crystal  space group  case  functional  result
Hf2TiNbN4  Pmn21  +2% biaxial strain in the (001) plane  DFT-PBE  longest Ti bond length in the first coordination shell 2.281 Å; strain along the (001) plane normal -1.057 %
orthorhombic Ti2PbCaO5S  Amm2  pressure: 2.5 GPa  DFT-PBE  longest Ti bond length in the first coordination shell 1.941 Å; change in cell volume -2.876 %
orthorhombic TiZrSi4  F222  uniaxial strain ε = +0.8% along [010]  DFT-PBE  longest Ti bond length in the first coordination shell 3.313 Å; mean strain normal to the load axis -0.070 %
orthorhombic Ti2TaHfO8  Pmmm  (001)-plane biaxial strain: +1%  DFT (r2SCAN)  longest Ti bond length in the first coordination shell 2.070 Å; strain along the (001) plane normal -0.443 %
orthorhombic Ti2LaKO6  Pmm2  uniaxial strain ε = +1.2% along [001]  DFT-PBE  longest Ti bond length in the first coordination shell 2.228 Å; mean strain normal to the load axis -0.216 %
orthorhombic Ti3TaSi4  Pmmm  (100)-plane biaxial strain: -0.5%  DFT-PBE  longest Ti bond length in the first coordination shell 2.912 Å; strain along the (100) plane normal 0.472 %
orthorhombic TiO2  Pnma  (010)-plane biaxial strain: +2%  DFT-PBE  longest Ti bond length in the first coordination shell 2.040 Å; strain along the (010) plane normal -1.594 %
orthorhombic TiHfSi2O8  Pmmm  (010)-plane biaxial strain: -4.5%  DFT (r2SCAN)  longest Ti bond length in the first coordination shell 2.046 Å; strain along the (010) plane normal 1.646 %
monoclinic TiHfO4  P21/m  (010)-plane biaxial strain: -2.4%  DFT-PBE  longest Ti bond length in the first coordination shell 1.979 Å; strain along the (010) plane normal 1.322 %
TiVCo2  Pmm2  +2.4% biaxial strain in the (001) plane  DFT-PBE  longest Ti bond length in the first coordination shell 3.158 Å; strain along the (001) plane normal -2.795 %
orthorhombic TiHfPb2O6  Pmm2  -  DFT-PBE  longest Ti bond length in the first coordination shell 2.059 Å
BaTiO3  Amm2  -0.8% biaxial strain in the (001) plane  DFT-PBEsol  longest Ti bond length in the first coordination shell 2.158 Å; strain along the (001) plane normal 0.426 %
TiSi  Cmmm  +1.5% biaxial strain in the (001) plane  DFT-PBEsol  longest Ti bond length in the first coordination shell 2.800 Å; strain along the (001) plane normal -1.163 %
ZrTiO4  Pmn21  -0.5% biaxial strain in the (001) plane  DFT-PBE  longest Ti bond length in the first coordination shell 2.046 Å; strain along the (001) plane normal 0.603 %
orthorhombic VTiO4  Pmn21  (001)-plane biaxial strain: +1.5%  DFT-PBEsol  longest Ti bond length in the first coordination shell 2.044 Å; strain along the (001) plane normal -1.864 %
monoclinic NiTiGe2Si2  C2  pressure: 10 GPa  DFT-PBEsol  longest Ti bond length in the first coordination shell 2.693 Å; change in cell volume -6.594 %
orthorhombic Ta2NbTiSi8  C222  -  DFT-PBE  longest Ti bond length in the first coordination shell 3.249 Å
TiWAl  Fmm2  -0.8% uniaxial strain along [010]  DFT-PBEsol  longest Ti bond length in the first coordination shell 3.293 Å; mean strain normal to the load axis 0.209 %
orthorhombic PdPtTi2Si2  Pmn21  uniaxial strain ε = +1.2% along [001]  DFT (r2SCAN)  longest Ti bond length in the first coordination shell 3.369 Å; mean strain normal to the load axis -0.356 %
orthorhombic VNbTi2Si8  C222  -  DFT-PBEsol  longest Ti bond length in the first coordination shell 2.778 Å
Hf2ZrTiO8  C222  +1.5% biaxial strain in the (001) plane  DFT-PBEsol  longest Ti bond length in the first coordination shell 2.047 Å; strain along the (001) plane normal -1.837 %
orthorhombic TiTaSi2  Cmmm  (001)-plane biaxial strain: -2%  DFT-PBEsol  longest Ti bond length in the first coordination shell 2.884 Å; strain along the (001) plane normal 2.076 %
orthorhombic AlCoTaTi  Pmmm  -  DFT-PBE  longest Ti bond length in the first coordination shell 2.876 Å
orthorhombic Mo5Ti3N8  Pmm2  -  DFT (r2SCAN)  longest Ti bond length in the first coordination shell 2.204 Å